1. H-covered Si(001)-2×1, strained by +1.5% in its plane, reaction Si2H6(g) + H* → SiH3* + SiH4(g) (exchange with a surface group; the molecule's Si atom gives one of its own H atoms to the leaving group, and takes the surface's) at a surface Si atom, 2.44 nm² cell: transition-state theory on rev-vdW-DF2//r2SCAN+rVV10 (remark: not checked against measurements) log10 of the rate constant in s⁻¹ from the adsorbed state at 800 °C 4.4, log10 of the rate constant in s⁻¹ from the adsorbed state at 1000 °C 5.7
2. CHCHC adsorbate on a Ni/Si-terminated NiSi(010) slab (bulk axes b < a < c): rev-vdW-DF2 (remark: this method missed its lab check) formation energy w.r.t. CH4(g) + H2(g) 3.05 eV
3. reaction Mo(cyclo[CCHCHCHCHCH])(C6H6)* → Mo(C6H6)* + cyclo[CCHCHCHCHCH]* on Si-terminated hexagonal MoSi2(10-11): optB88-vdW//rev-vdW-DF2 (remark: this method puts whole depositions too far uphill) energy of reaction with all species adsorbed separately -0.76 eV
4. clean (100)-oriented TiN surface, O atom (bonded to H and C; donating an H bond to N) of intact adsorbed EtCOOH, coverage 0.86 per nm²: r2SCAN on r2SCAN+rVV10 geometries (remark: at best metastable, as a reacted form is lower) ground-state q_Bader(O) -1.27 e
5. the gas-phase reaction PH2Me → PH + CH4: PBE0-D3(BJ) (remark: not checked against measurements; the products need a change of spin) ΔH‡ (298 K), one step 262.6 kJ/mol, single-step entropy of the transition state relative to the reactants at 298 K and 1 bar 16 J/(mol K)
6. cleavage of chlorine from surface-bound AlClI, with AlI and Cl both staying adsorbed, on θ-CuAl2(001) terminated by aluminum: harmonic transition-state theory on r2SCAN+rVV10//rev-vdW-DF2 (remark: the same calculation in rev-vdW-DF2 missed its lab check on barriers) decadic logarithm of the forward rate coefficient in s⁻¹ at 200 °C 7.5, decadic logarithm of the forward rate coefficient in s⁻¹ at 300 °C 8.4, decadic logarithm of the forward rate coefficient in s⁻¹ at 400 °C 9.0, log10(k_rev/s⁻¹) at 300 °C, per site at unit coverages 10.2
7. bimolecular step Ti(N(CH3)2)2Cl2(ad) + Al(C2H5)2(ad) → Ti(N(CH3)2)2Cl(ad) + Al(C2H5)2Cl(ad) on the Al-terminated Al3Ti(110) slab: rev-vdW-DF2 (remark: this method puts whole depositions too far uphill) energy of reaction with all species adsorbed separately 0.14 eV
8. polar Pca2₁ HfO2 containing Mg on 3.12% of cation sites together with compensating O-site vacancies on 1.56% of O sites, clamped to the polar phase's (111) plane at +1% biaxial strain, in its own lowest orientation, one quasi-random Hf31MgO63 cell: r2SCAN meta-GGA (remark: not checked against measurements) pseudocubic short-axis length 5.052 angstrom, intermediate pseudocubic lattice parameter 5.083 angstrom, max(a_pc, b_pc, c_pc) 5.267 angstrom